Calculated properties

According to DD-RSH-CAM, as a correction to r²SCAN+rVV10, the (001) surface of HfSe2S (space group P21/m) has an ionisation energy by DD-RSH-CAM of 5.99 eV and an electron affinity by DD-RSH-CAM of 5.18 eV. At the DD-RSH-CAM, as a correction to r²SCAN level, an ordered MgSe0.5S0.5(112) slab (space group No. 115) shows an ionisation energy by DD-RSH-CAM of 7.56 eV and an electron affinity by DD-RSH-CAM of 2.77 eV.